| crystal | space group | system | functional | remark | result |
|---|---|---|---|---|---|
| Ge | Fd-3m | under a constant hydrostatic pressure of 4 GPa, in shear on (111) along [11-2], other stresses relaxed, stress and strain counted from the hydrostatic state | RPBE | - | true shear stress (at 21% shear strain) 4.68 GPa; true shear stress (at 24.5% shear strain) 4.71 GPa; true shear stress (at 28% shear strain) 4.57 GPa |
| AlN | P6₃mc | wurtzite structure, in shear on (10-10) along [-12-10], other stresses relaxed | DFT (r2SCAN) | - | true shear stress (at 1.4% shear strain) 1.91 GPa; true shear stress (at 3.5% shear strain) 4.72 GPa; true shear stress (at 7% shear strain) 9.18 GPa; true shear stress (at 10.5% shear strain) 13.0 GPa; true shear stress (at 14% shear strain) 16.2 GPa; true shear stress (at 17.5% shear strain) 18.5 GPa |
| CaF2 | Fm-3m | fluorite-type structure, in shear on (001) along [110], other stresses relaxed | RPBE | past the first instability in r2SCAN | true shear stress (at 19.6% shear strain) 2.96 GPa; true shear stress (at 21% shear strain) 2.95 GPa; true shear stress (at 22.8% shear strain) 2.88 GPa; true shear stress (at 24.5% shear strain) 2.76 GPa |
| RuAl | Pm-3m | in shear on (123) along [-1-11], other stresses relaxed | RPBE | past the first instability in r2SCAN | true shear stress (at 21% shear strain) 14.6 GPa; true shear stress (at 22.9% shear strain) 15.0 GPa; true shear stress (at 24.5% shear strain) 14.7 GPa; true shear stress (at 25.4% shear strain) 14.3 GPa; true shear stress (at 26.2% shear strain) 13.8 GPa; true shear stress (at 28% shear strain) 12.8 GPa |
| TaN | Fm-3m | in shear on (001) along [110], other stresses relaxed | RPBE | in r2SCAN the structure is unstable, or nearly so, even before it's strained | true shear stress (at 16.6% shear strain) 8.12 GPa; true shear stress (at 17.5% shear strain) 8.25 GPa; true shear stress (at 21% shear strain) 9.87 GPa; true shear stress (at 24.5% shear strain) 12.6 GPa; true shear stress (at 28% shear strain) 15.7 GPa; true shear stress (at 31.5% shear strain) 18.6 GPa |
| C | Fd-3m | under a constant hydrostatic pressure of 8 GPa, in shear on (111) along [11-2], other stresses relaxed, stress and strain counted from the hydrostatic state | DFT-PBEsol | - | true shear stress (at 1.4% shear strain) 7.02 GPa; true shear stress (at 3.5% shear strain) 17.2 GPa; true shear stress (at 7% shear strain) 33.3 GPa; true shear stress (at 10.5% shear strain) 47.8 GPa; true shear stress (at 14% shear strain) 60.8 GPa; true shear stress (at 17.5% shear strain) 72.1 GPa |
| GaAs | F-43m | ordered alloy with Al on 1 of 4 Ga sites, neutral Ga3AlAs4 cell of symmetry P-43m, in shear on (111) along [11-2], other stresses relaxed | DFT (r2SCAN) | - | true shear stress (at 42% shear strain) 6.39 GPa; true shear stress (at 45.5% shear strain) 6.28 GPa; true shear stress (at 49% shear strain) 5.81 GPa |
| Si | Fd-3m | ordered B-for-Si substitution (1 per 32 Si sites), neutral Si31B cell of symmetry I-43m, in shear on (111) along [11-2], other stresses relaxed | DFT (r2SCAN) | - | true shear stress (at 1.4% shear strain) 0.74 GPa; true shear stress (at 3.5% shear strain) 1.85 GPa; true shear stress (at 7% shear strain) 3.62 GPa; true shear stress (at 10.5% shear strain) 5.25 GPa; true shear stress (at 14% shear strain) 6.68 GPa; true shear stress (at 17.5% shear strain) 7.73 GPa |
| SiC | F-43m | in shear on (111) along [11-2], other stresses relaxed | RPBE | - | true shear stress (at 42% shear strain) 27.8 GPa; true shear stress (at 45.5% shear strain) 27.9 GPa; true shear stress (at 49% shear strain) 27.3 GPa |
| LiNbO₃ | R3c | LiNbO3-type structure, in shear on (11-20) along [1-100], other stresses relaxed | RPBE | - | true shear stress (at 14.4% shear strain) 4.57 GPa |
| W | Im-3m | in shear on (123) along [-1-11], other stresses relaxed | DFT-PBEsol | - | true shear stress (at 1.4% shear strain) 2.26 GPa; true shear stress (at 3.5% shear strain) 5.59 GPa; true shear stress (at 7% shear strain) 10.6 GPa; true shear stress (at 10.5% shear strain) 14.6 GPa; true shear stress (at 14% shear strain) 17.3 GPa; true shear stress (at 17.5% shear strain) 18.3 GPa |
| Ru | P63/mmc | under a constant hydrostatic tension of 2 GPa, in shear on (0001) along [1-100], other stresses relaxed, stress and strain counted from the hydrostatic state | RPBE | - | true shear stress (at 17.5% shear strain) 8.39 GPa |
| Cu | Fm-3m | in shear on (110) along [1-10], other stresses relaxed | DFT-PBEsol | - | true shear stress (at 15.8% shear strain) 2.61 GPa; true shear stress (at 17.5% shear strain) 2.50 GPa |
| Al | Fm-3m | under a constant hydrostatic tension of 2 GPa, in shear on (111) along [11-2], other stresses relaxed, stress and strain counted from the hydrostatic state | RPBE | past the first instability in r2SCAN | true shear stress (at 17.5% shear strain) 2.61 GPa; true shear stress (at 19.8% shear strain) 2.67 GPa; true shear stress (at 21% shear strain) 2.65 GPa; true shear stress (at 22.8% shear strain) 2.58 GPa; true shear stress (at 24.5% shear strain) 2.43 GPa |
| Ti | P6₃/mmc | in shear on (0001) along [1-100], other stresses relaxed | DFT-PBEsol | in r2SCAN the structure is unstable, or nearly so, even before it's strained; sensitive to the electronic smearing | true shear stress (at 1.4% shear strain) 0.59 GPa; true shear stress (at 3.5% shear strain) 1.45 GPa; true shear stress (at 7% shear strain) 2.78 GPa; true shear stress (at 10.5% shear strain) 3.90 GPa; true shear stress (at 14% shear strain) 4.78 GPa; true shear stress (at 17.5% shear strain) 5.23 GPa |
| Rh | Fm-3m | in shear on (111) along [1-10], other stresses relaxed | DFT-PBEsol | - | true shear stress (at 1.4% shear strain) 2.14 GPa; true shear stress (at 3.5% shear strain) 5.26 GPa; true shear stress (at 7% shear strain) 10.0 GPa; true shear stress (at 10.5% shear strain) 13.7 GPa; true shear stress (at 12.2% shear strain) 14.9 GPa; true shear stress (at 14% shear strain) 15.5 GPa |
| Ga₂O₃ | C2/m | β-gallia-type structure, axes b < c < a, β = 104°, in shear on (100) along [001], other stresses relaxed | RPBE | - | true shear stress (at 1.4% shear strain) 1.02 GPa; true shear stress (at 3.5% shear strain) 2.57 GPa; true shear stress (at 7% shear strain) 5.13 GPa; true shear stress (at 10.5% shear strain) 7.66 GPa; true shear stress (at 14% shear strain) 10.0 GPa; true shear stress (at 17.5% shear strain) 12.0 GPa |
| NiAl | Pm-3m | in shear on (110) along [1-11], other stresses relaxed | RPBE | - | true shear stress (at 1.4% shear strain) 0.61 GPa; true shear stress (at 3.5% shear strain) 1.48 GPa; true shear stress (at 7% shear strain) 2.78 GPa; true shear stress (at 10.5% shear strain) 3.89 GPa; true shear stress (at 14% shear strain) 4.86 GPa; true shear stress (at 17.5% shear strain) 5.66 GPa |
| SrTiO₃ | Pm-3m | cubic perovskite structure, in shear on (110) along [001], other stresses relaxed | RPBE | in r2SCAN the structure is unstable, or nearly so, even before it's strained | true shear stress (at 42% shear strain) 33.3 GPa; true shear stress (at 45.5% shear strain) 33.0 GPa; true shear stress (at 49% shear strain) 32.4 GPa |
| MgO | Fm-3m | in shear on (110) along [1-10], other stresses relaxed | RPBE | past the first instability in r2SCAN | true shear stress (at 17.5% shear strain) 10.4 GPa; true shear stress (at 21% shear strain) 11.1 GPa; true shear stress (at 24.5% shear strain) 11.4 GPa; true shear stress (at 28% shear strain) 11.3 GPa; true shear stress (at 31.5% shear strain) 10.9 GPa |
| Nb | Im-3m | in shear on (123) along [-1-11], other stresses relaxed | RPBE | - | true shear stress (at 19.2% shear strain) 5.99 GPa; true shear stress (at 21% shear strain) 6.05 GPa; true shear stress (at 22.8% shear strain) 5.88 GPa; true shear stress (at 24.5% shear strain) 5.41 GPa |
| NiSi | Pnma | MnP-type structure, axes b < a < c, in shear on (010) along [001], other stresses relaxed | DFT (r2SCAN) | not well converged with the k-mesh, so an early peak may not be real | true shear stress (at 12.2% shear strain) 9.74 GPa; true shear stress (at 14% shear strain) 9.08 GPa |
| GaN | P6₃mc | ordered In-for-Ga substitution (1 per 2 Ga sites), wurtzite structure, neutral GaInN2 cell of symmetry P3m1, In fills whole (0001) planes, in shear on (10-10) along [-12-10], other stresses relaxed | DFT (r2SCAN) | - | true shear stress (at 21% shear strain) 11.8 GPa; true shear stress (at 24.5% shear strain) 12.3 GPa; true shear stress (at 28% shear strain) 12.3 GPa; true shear stress (at 31.5% shear strain) 11.2 GPa |
| Si3N4 | P63/m | β-Si3N4-type structure, in shear on (0001) along [-12-10], other stresses relaxed | DFT-PBEsol | - | true shear stress (at 21% shear strain) 19.0 GPa; true shear stress (at 24.5% shear strain) 22.1 GPa; true shear stress (at 26.2% shear strain) 23.5 GPa; true shear stress (at 26.7% shear strain) 23.7 GPa |
| Mo | Im-3m | in shear on (112) along [-1-11], other stresses relaxed | DFT (r2SCAN) | - | true shear stress (at 1.4% shear strain) 1.89 GPa; true shear stress (at 3.5% shear strain) 4.80 GPa; true shear stress (at 7% shear strain) 9.29 GPa; true shear stress (at 10.5% shear strain) 13.0 GPa; true shear stress (at 14% shear strain) 15.6 GPa; true shear stress (at 17.5% shear strain) 16.5 GPa |
| Ir | Fm-3m | in shear on (110) along [001], other stresses relaxed | DFT-PBEsol | - | true shear stress (at 1.4% shear strain) 3.96 GPa; true shear stress (at 3.5% shear strain) 9.83 GPa; true shear stress (at 7% shear strain) 19.2 GPa; true shear stress (at 10.5% shear strain) 27.8 GPa |
| CdTe | F-43m | in shear on (111) along [11-2], other stresses relaxed | DFT-PBEsol | - | true shear stress (at 1.4% shear strain) 0.14 GPa; true shear stress (at 3.5% shear strain) 0.35 GPa; true shear stress (at 7% shear strain) 0.66 GPa; true shear stress (at 10.5% shear strain) 0.92 GPa; true shear stress (at 14% shear strain) 1.13 GPa; true shear stress (at 17.5% shear strain) 1.31 GPa |